Calculated properties

1. Fe3O15Sr5W2 in No. 87: r²SCAN+U formation energy -2.63 eV per atom
2. schuetteite (Hg3O6S) in No. 152: r²SCAN+rVV10 theoretical bandgap energy 1.02 eV